Relaxed structures from a DFT study of C on N's site next to N on O's site in Si2N2O (Cmc21)

They can include metastable forms, forms that only their symmetry keeps from distorting, and reference structures, such as a clean host or a free molecule. Many lattices were held, and may come from another functional. Learned potentials proposed many of the starting structures, and made any amorphous part.

A supercell with the defect (1 C, 64 N, 31 O and 64 Si atoms, charge +1, net moment 1 μB), relaxed in HSE06:
160
Lattice="4.4423 8.2515 -9.7118 -4.4423 -8.2515 -9.7118 -13.327 -2.7505 0" pbc="T T T"
N -2.024 -0.623 -18.775
N -12.98 -3.796 -17.577
Si -1.462 -0.781 -17.185
Si -10.451 -0.791 -17
Si -7.302 -0.815 -16.996
Si -11.457 -3.58 -16.818
O -8.884 -1.121 -16.804
N -2.24 -2.049 -16.285
N -1.82 0.68 -16.311
N -6.409 -2.065 -16.239
N -6.928 0.685 -16.231
N -11.254 -2.067 -16.144
Si -7.258 -4.65 -14.572
Si -5.958 -1.904 -14.59
Si -2.776 -1.898 -14.625
Si -10.452 0.837 -14.561
Si -7.3 0.827 -14.56
Si -1.53 0.837 -14.596
Si -10.381 -4.704 -14.461
Si -11.7 -1.913 -14.493
O -4.365 -1.58 -14.481
O -8.826 -4.328 -14.254
O -8.877 1.133 -14.327
O 0.045 1.147 -14.349
N -10.823 -6.206 -13.775
N -11.355 -3.449 -13.784
N -6.322 -3.414 -13.825
N -2.468 -3.406 -13.834
N -10.808 -0.661 -13.775
N -6.882 -0.674 -13.803
N -1.899 -0.661 -13.83
N -6.41 2.085 -13.796
N -2.481 2.058 -13.83
Si -7.345 -6.3 -12.183
Si -2.857 -3.562 -12.159
Si -2.892 1.931 -12.154
Si 1.544 4.659 -12.156
Si -10.483 -6.343 -12.099
Si -11.761 -3.576 -12.109
Si -5.993 -3.576 -12.144
Si -10.436 -0.819 -12.109
Si -7.288 -0.837 -12.138
Si -1.578 -0.806 -12.143
Si -6.043 1.922 -12.128
Si -1.6 4.661 -12.131
O -8.905 -6.623 -11.89
O -13.335 -3.871 -11.887
O -4.423 -3.903 -11.906
O -8.864 -1.149 -11.892
O -4.467 1.622 -11.909
O -0.026 4.317 -11.897
N -15.272 -7.566 -11.388
N -11.405 -7.584 -11.364
N -10.867 -4.832 -11.361
N -6.949 -4.806 -11.404
N -11.375 -2.064 -11.371
N -6.368 -2.074 -11.381
N -2.496 -2.056 -11.397
N -10.83 0.693 -11.383
N -6.934 0.669 -11.364
N -1.971 0.697 -11.392
N -2.573 3.449 -11.378
N 1.898 6.183 -11.428
N -6.465 3.421 -11.346
Si -16.396 -10.07 -9.762
Si -6.137 -7.353 -9.8
Si 1.535 6.33 -9.764
Si -14.914 -7.434 -9.713
Si -11.759 -7.424 -9.69
Si -10.482 -4.657 -9.696
Si -7.357 -4.64 -9.733
Si -11.784 -1.909 -9.703
Si -6.005 -1.936 -9.707
Si -2.864 -1.918 -9.719
Si -10.459 0.833 -9.716
Si -7.322 0.786 -9.696
Si -1.604 0.852 -9.72
Si -6.129 3.521 -9.673
Si -2.973 3.604 -9.703
Si -1.603 6.32 -9.713
O -4.601 -6.863 -9.592
O -8.918 -4.276 -9.496
O -4.437 -1.607 -9.463
O -8.884 1.133 -9.457
O -0.031 1.184 -9.481
O -0.029 6.606 -9.47
O -13.341 -7.147 -9.437
O -4.579 3.97 -9.413
N -7.06 -6.166 -8.988
N -6.393 -3.442 -8.961
N -2.492 -3.43 -8.962
N -10.854 -0.668 -8.954
N -1.947 -0.668 -8.965
N -2.56 2.088 -8.972
N -2.009 4.822 -8.954
N 1.979 4.855 -8.982
N -15.348 -8.957 -8.949
N -11.368 -8.925 -8.949
N -10.825 -6.177 -8.941
N -11.417 -3.421 -8.949
N -6.937 -0.706 -8.94
N -6.399 2.024 -8.907
C -7.501 4.763 -8.87
Si -10.436 -6.331 -7.268
Si -7.306 -6.341 -7.301
Si -11.762 -3.583 -7.273
Si -6.02 -3.592 -7.289
Si -2.878 -3.568 -7.291
Si -7.322 -0.855 -7.271
Si -10.472 -0.83 -7.285
Si -1.567 -0.827 -7.294
Si -2.842 1.926 -7.283
Si -1.559 4.699 -7.297
Si 1.64 4.712 -7.309
Si -5.969 1.847 -7.248
O -4.446 -3.906 -7.052
O 0.044 4.493 -7.068
O -8.866 -6.686 -6.993
O -13.33 -3.926 -7.031
O -8.899 -1.148 -7.042
O -4.402 1.55 -7.021
N -15.284 -7.562 -6.523
N -10.816 -4.817 -6.523
N -6.933 -4.841 -6.536
N -11.391 -2.071 -6.521
N -6.407 -2.095 -6.518
N -2.511 -2.06 -6.544
N -6.924 0.649 -6.502
N -10.834 0.684 -6.535
N -1.903 0.693 -6.548
N -2.461 3.44 -6.535
N -6.259 3.362 -6.435
Si -7.311 -4.682 -4.865
Si -2.885 -1.923 -4.873
Si -10.45 0.83 -4.864
Si -1.563 0.829 -4.869
Si -10.457 -4.668 -4.847
Si -11.754 -1.919 -4.849
Si -6.026 -1.939 -4.847
Si -7.306 0.809 -4.833
O -8.882 -4.367 -4.608
O -4.455 -1.606 -4.619
O 0.004 1.148 -4.593
O -8.876 1.155 -4.623
N -11.374 -3.424 -4.082
N -6.396 -3.446 -4.096
N -2.51 -3.433 -4.113
N -10.831 -0.671 -4.101
N -6.951 -0.698 -4.084
N -1.956 -0.681 -4.134
N -2.493 2.079 -4.13
Si -1.617 -0.824 -2.46
Si -11.795 -3.569 -2.421
Si -10.468 -0.826 -2.428
Si -7.333 -0.841 -2.415
O -13.369 -3.876 -2.186
O -8.905 -1.171 -2.173
N -11.422 -2.055 -1.666
N -6.407 -2.079 -1.67
N -2.015 0.688 -1.742
